{"compound": "GaSF", "space_group": "R3m, No. 160", "system": "two-dimensional (2D) nanosheet, 1 layer", "method": "rVV10", "conduction-band effective mass [mₑ]": 0.21}